Within DFT (r2SCAN), platinum substituting for aluminum (PtAl) in tantalum aluminum carbide Ta2AlC (No. 194) is found to have an atomic magnetic moment of platinum of 0 μ_B, a trace of the relaxation volume tensor of 2.1 Å³, a closest Pt-Al contact of 2.78 Å and a closest Pt-Ta contact of 2.83 Å.